DFT results

* CH3OH(ads) → CH3O(ads) + H(ads) on Ir(211) at a CO precoverage of 9.1 nm⁻², cell cross-section 1.09 nm^2: harmonic transition-state theory on optB88-vdW//rev-vdW-DF2 (remark: the same calculation in rev-vdW-DF2 missed its lab check on clean surfaces' barriers; any barrier to entering the layer is left out) log10(reaction probability per collision from the gas) at 300 °C, site blocking by the layer ignored -4.2
* oxygen vacancy with an added hydrogen atom near the interface of amorphous Al2O3 deposited on monolayer WSe2, 1.7 Å into the a-Al2O3 from interface 1: r²SCAN+rVV10 (remark: one site in one model; not checked against measurements) binding energy (positive if bound) relative to interstitial H 4.8 Å into the amorphous Al2O3 (Fermi level at the VBM of monolayer WSe2) 0.80 eV, binding energy (positive if bound) relative to interstitial H 4.8 Å into the amorphous Al2O3 (Fermi level at mid-gap of monolayer WSe2) 0.80 eV, binding energy (positive if bound) relative to interstitial H 4.8 Å into the amorphous Al2O3 (Fermi level at the CBM of monolayer WSe2) 0.56 eV
* AbBcBbA BcCaCcB → AbBcBbA CaAbAaC interlayer slide in parallel bilayer WSi2N4, registry given bottom first, anions in caps: rev-vdW-DF2 (remark: not checked against measurements) max. interlayer shear stress 472 MPa
* 1L-TaOF2 in the NbOI2-type phase, relaxed from a polar initial structure: DFT-LDA (remark: not checked against measurements; rough, as the gap is nearly or fully closed; it has no polar well) valence band edge E_v relative to the vacuum above the top surface -5.744 eV, E_C − E_vac,top -5.649 eV
* rutile MgF2, substitutional carbon impurity at the magnesium site: r2SCAN meta-GGA (remark: the spin is unsure) m_loc(C), q = -1, PAW-sphere projection 0.44 μB, m_loc(C), q = -2, PAW-sphere projection 0.81 μB
* beta-Ga2O3 (010) (clean surface), surface O atom (bonded to Ga, and to Zr of the adsorbate; 1.1 Å above the adsorbate-free surface's top heavy atom) beside reacted ZrCl4 (split into Cl3Zr (on Ga and O) and Cl (on Ga)), areal coverage of 0.73 per square nanometer: HSE06 ΔSCF on r²SCAN+rVV10 geometries (remark: its lab check passed, but had no case like this; the surface is metastable, as it has a lower form; other products may be lower) binding energy E_b of the oxygen 1s level with respect to the vacuum level of the surface without adsorbates (calibrated to one measured line) 535.63 eV, O 1s core-level shift with respect to the substrate line -0.66 eV
* a single Au adatom on Pd(100): transition-state theory on RPBE with PBEsol's prefactor (remark: the same calculation in r2SCAN+rVV10 missed its lab check on barriers; the slab's magnetism may be an artefact) single-path hopping rate in the most favourable direction at 25 °C 5600 s⁻¹, single-path hopping rate in the most favourable direction at 100 °C 300000 s⁻¹, single-path hopping rate in the most favourable direction at 250 °C 2.7e+07 s⁻¹, single-path hopping rate in the most favourable direction at 400 °C 3.4e+08 s⁻¹
* reactant complex of the gas-phase protolysis NbH3Cp2 + HCOOH → NbH2(HCOO)Cp2 + H2, singlet spin state: r²SCAN-D4//ωB97X-D3(BJ) (remark: not checked against measurements) relative enthalpy at 298 K (vs. separated reactants) -38.7 kJ/mol
* SnSe2/Al2Se3 heterobilayer with polar α-In2Se3-type Al2Se3, cells: 1×1 on 1×1, strained to fit: polar layer, polar-layer dipole: away from SnSe2, contact side: sixfold (CN = 6): r²SCAN+rVV10 (remark: not checked against measurements) E_v relative to the top-surface vacuum level (maximum at k = 0.25 × ΓM from Γ) -6.347 eV, VBM weight on layer 1 from the bottom 0.00 %, VBM weight on layer 2 from the bottom 100 %, vacuum-aligned CBM at M (top-side vacuum reference) -5.229 eV, contribution of layer 1 from the bottom to the conduction band minimum 6 %, contribution of layer 2 from the bottom to the conduction band minimum 94 %
* ZnO (zinc oxide), substitutional technetium impurity at the zinc site, energetically preferred configuration in each charge state: HSEsol (remark: not checked against measurements) lowest principal value of the elastic dipole tensor for q = +3, E_F = E_VBM (positive = expansive) 11.2 eV, median eigenvalue of P_ij for q = +3 and E_F = E_v (positive = lattice expansion) 18.5 eV, most positive principal value of the elastic dipole tensor for charge state +3, Fermi level pinned at the VBM (positive for an expansive defect) 18.5 eV
* substitutional Fe on an Ga site near the amorphous SiO2/amorphous InGaZnO4 interface, 2.6 Å into the a-InGaZnO4 from interface 1: HSE06 hybrid DFT (remark: one site in one model; the glass itself may hold the carrier) thermodynamic charge-state transition energy (+2/+1) measured from the valence band top of amorphous InGaZnO4 0.27 eV, thermodynamic charge-state transition energy (+1/0) measured from the valence band top of amorphous InGaZnO4 0.76 eV
* amorphous indium gallium zinc oxide with an atomic ratio of In:Ga:Zn = 4:1:1, In atom (bonded to 5 O; to 6 O without the defect; 2.29 Å from the defect) at an O vacancy (charge +2; the missing O was bonded to 3 In and 2 Zn; nearest metals In at 2.3 Å, Zn at 2.5 Å, In at 2.5 Å, Zn at 2.5 Å and In at 2.6 Å): r2SCAN meta-GGA (remark: not checked against measurements; a learned potential made the glass; includes a lasting rearrangement of the glass; without the cell's charged background, about 0.2 eV higher per unit of positive charge; with the core hole its sign may differ) initial-state ΔBE(In 1s) vs. the In mean in the defect-free film 0.09 eV, initial-state indium 1s core-electron binding energy minus that of the same atom without the defect 0.41 eV
* hexagonal La2O3 (space group P-3m1), Al on La's site next to Ge on La's site, charge -3, atom: Al with 4 O at 1.76 to 1.80 Å, part of the defect: HSE06 ΔSCF on r²SCAN geometries (remark: such values missed their lab check, which had only other elements) Al 2p core-level shift with respect to Al_La in the 0 charge state -0.47 eV
* amorphous In-Ga-Zn oxide (In:Ga:Zn = 1:4:1), Ga atom (bonded to 4 O; 3.96 Å from the defect) at an O vacancy (charge 0; the missing O was bonded to 2 Ga; nearest metals Ga at 1.7 Å, Ga at 1.7 Å, Zn at 2.7 Å, Ga at 2.9 Å and Zn at 3.1 Å): HSE06 on r²SCAN geometries (remark: such values missed their lab check; a learned potential made the glass) C_Q (e²qQ/h) of ⁷¹Ga 8.7 MHz
* α-cristobalite SiO2(101) slab bearing 4.9 single silanols (≡Si-OH) per square nanometer of surface, band of the skeletal bend at N bonded to two C and Hf (mixed with the skeletal bend at Hf bonded to N and four O; one mode per cell) at the reacting site before the step O-Hf(NEtMe)(OH)2* + H2O → O-Hf(OH)3* + HNEtMe (earlier: Hf(NEtMe)4 binds at O-H and loses NEtMe as HNEtMe, then H2O replaces the grafted group's NEtMe with OH, releasing HNEtMe (twice)), supercell cross-section 1.6 nm²: r²SCAN+rVV10 weight of the assigned motion in the band 41 %
* cubic BN, substitutional silicon impurity at the boron site next to the nitrogen vacancy, energetically preferred configuration in each charge state: DD-r²SCAN (remark: not checked against measurements) lowest principal value of the elastic dipole tensor for q = +1, E_F = E_VBM (positive = expansive) -6.7 eV, median eigenvalue of P_ij for q = +1 and E_F = E_v (positive = lattice expansion) 15.6 eV, most positive principal value of the elastic dipole tensor for charge state +1, Fermi level pinned at the VBM (positive for an expansive defect) 19.8 eV
* wurtzite-type AlN with zinc substituted on 16.7% and zirconium on 16.7% of the cation sites, (0001) film, +2% biaxial strain, one Al32Zn8Zr8N48 SQS, lowest-barrier unconstrained switching path found, 48 f.u.: r²SCAN+rVV10 (remark: not checked against measurements) activation barrier for ferroelectric switching 62.3 meV per formula unit
* amorphous In-Ga-Zn oxide (In:Ga:Zn = 1:1:4), Ga atom (with a share of the trapped electrons; neighbours O at 1.89, 1.90 and 2.00 Å; nearest metal Ga at 2.65 Å; 1.51 Å from the defect) at an O vacancy (charge 0; the missing O was bonded to 2 Ga and 2 Zn; nearest metals Ga at 1.5 Å, Ga at 1.6 Å, Zn at 2.5 Å, Zn at 2.8 Å and Zn at 3.3 Å): r2SCAN meta-GGA (remark: not checked against measurements; a learned potential made the glass; includes a lasting rearrangement of the glass; with the core hole its sign may differ) initial-state ΔBE(Ga 1s) vs. the Ga mean in the defect-free film 0.11 eV, initial-state gallium 1s core-electron binding energy minus that of the same atom without the defect -0.08 eV
* 4H-SiC (space group P63mc), Pt on Si's site, 4H polytype, charge 0, spin 1, on the hexagonal site of Si, about Cs symmetry, nucleus: C with 4 Si at 1.88 to 1.89 Å, 4.75 Å from the atom with the most spin, mean of 2 alike: DD-PBE0 on HSE06 geometries (remark: the ground state is unsure) isotropic ¹³C hyperfine coupling constant 6.55 MHz, dipolar part of the ¹³C hyperfine interaction, (A∥ − A_iso)/2 1.10 MHz, site spin magnetisation (Voronoi-cell integration) 0.020 electrons
* fluorine-modified reconstructed m-HfO2(001), with O replaced by 2 F (2.8 per 100 Å²), recoil ejection of Hf from the surface, kick along the outward normal to Hf, 4 Hf-O and 2 Hf-F bonds to the surface, 1.21 Å below the highest atom, 1.06 nm² cell at 0 K: r2SCAN meta-GGA mean d_Hf-O to the surface prior to the kick 2.11 Å, mean d_Hf-F to the surface prior to the kick 2.08 Å, net Bader charge of the kicked hafnium atom prior to recoil 2.64 e, avg. Bader charge (bonded F neighbors, pre-kick) -0.73 e, avg. Bader charge (bonded O neighbors, pre-kick) -1.30 e
* Ti-substituted 3C-SiC (F-43m) at a doping level of 1.5×10²¹ atoms/cm³ (3.12% of Si lattice positions), periodically repeated neutral dopants, lattice constants fixed at the undoped r2SCAN values, no SOC: LAK on r²SCAN geometries (remark: not checked against measurements) number of free charge carriers in the host bands per impurity atom 0.00
* reaction NiCp2(g) + 5 AlH3(N(CH3)3)(g) → NiAl3(s) + 2 AlCp(g) + 5 N(CH3)3(g) + 15/2 H2(g): ωB97M(2) with measured sublimation enthalpies and rev-vdW-DF2's formation energy of the solid (remark: the same calculation in ωB97M-V missed its lab check) reaction enthalpy at 298 K 0.53 eV
* Al2SbAs (space group P-4m2), C on As's site, an ordered alloy: DD-RSH-CAM (remark: spin-orbit coupling matters here, and is left out; may be too deep; this method missed its lab check) (0/-) thermodynamic transition level above the valence band edge 0.16 eV, (0/-) thermodynamic transition level below the conduction band edge 1.27 eV
* clean (111) facet of bixbyite-structured In2O3, surface In atom (bonded to 4 O, and to F of the adsorbate; 0.8 Å below the adsorbate-free surface's top heavy atom; one of 2 alike) beside reacted NF3 (split into NO (with O from the slab, on O) and 3 × F (on In)), areal coverage of 0.56 per square nanometer: r²SCAN ΔSCF on r²SCAN+rVV10 geometries (remark: its lab check passed, but had no case like this; other products may be lower) In 3d5/2 core-level shift with respect to the substrate line 0.37 eV, initial-state In 3d5/2 chemical shift referenced to the substrate signal 0.17 eV, final-state (screening) contribution to the In 3d5/2 binding energy shift from the substrate line 0.20 eV
* amorphous In-Ga-Zn oxide (In:Ga:Zn = 10:1:1), O atom (bonded to 2 In and 1 Ga; 2.76 Å from the defect) at an O vacancy (charge +2; the missing O was bonded to 4 In; nearest metals In at 2.1 Å, In at 2.4 Å, In at 2.4 Å, In at 2.7 Å and In at 3.6 Å): HSE06 on r²SCAN geometries (remark: such values missed their lab check; a learned potential made the glass) ¹⁷O C_Q 3.32 MHz
* incoming C atom adsorbed on Mo(110) with 6.2 Br per nm² already on the surface, cell cross-section 1.12 nm^2: rev-vdW-DF2 sum of net atomic Bader charges over the adsorbate -1.31 e, Δφ on adsorption 0.01 eV, highest harmonic wavenumber of the adsorbate 772 cm^-1
* bulk LaCl3 (space group P63/m), etch reaction LaCl3(s) + 3 CH3COOH(g) → La(CH3COO)3(g) + 3 HCl(g): rev-vdW-DF2//r²SCAN+rVV10 (remark: only r2SCAN+rVV10 has a lab check's verdict) energy of the overall reaction per atom removed 2.71 eV
* first transition state in the aqueous cleavage of the Ge-O bond of Ge(GeH3)2(OH)-OGeH3 (a cluster model of germanium's native oxide) by acid hydrolysis with H3O⁺, 3 further explicit waters, etchant at 1 mol/L, associative path; at this point: Ge-O forms: ωB97M-V/SMD//B3LYP-D4 bond order (Wiberg) of the Ge–O linkage to the departing fragment 0.59, partial charge on the central Ge from IAO population analysis 0.88 e, IAO partial charge of the leaving oxygen atom -0.76 e, Wiberg bond index (WBI) for the incipient Ge–O bond 0.05
* hydrogen-terminated germanium (111) with one Ge-H bond per top-layer atom, etch step (*Ge)SiHCl2 + H2O(g) → *GeH + SiHCl2(OH)(g) (H2O breaking the last Si-Ge back bond), supercell cross-section 1.25 nm²: r²SCAN+rVV10 ΔE_ZPE, adsorbed reactant to TS -0.02 eV, ZPE correction to the transition-state energy relative to the separated reactants 0.02 eV, ZPE correction to the reactant adsorption energy 0.04 eV, ZPE correction to the reaction energy (separated reactants → separated products) -0.01 eV
* a-InGaZnO4 (cooling rate 3 K/ps), Zn atom (bonded to 4 O at 1.96 to 2.12 Å), defect-free, melt-quenched sample 6: HSE06 on r²SCAN geometries (remark: such values missed their lab check; a learned potential made the glass) ⁶⁷Zn quadrupolar coupling constant C_Q -20.7 MHz
* hydroxylated (0001) surface of α-Al2O3 at a bridging OH coverage of 15.3 nm⁻², band of the skeletal bend at CH bonded to two C and Ru (mixed with the antisymmetric Ru-C stretch of CH bonded to two C and Ru; 2 modes per cell) at the reacting site after the step O-H* + RuCp2 → O-Ru(C5H5)* + CpH, supercell cross-section 1.4 nm²: r²SCAN+rVV10 (remark: not checked against measurements; the product may have lower forms) infrared intensity per cell for polarization perpendicular to the surface 7.7 km/mol
* a bilayer of SnSSe (Se-Sn-S from the bottom) on ZrSe2 midway between AbC AcB and AbC BaC stacking, sites lettered from the bottom, anions in capitals, strained to a common lattice: optB86b-vdW (remark: not checked against measurements) ΔV (top vacuum − bottom vacuum) -295.8 mV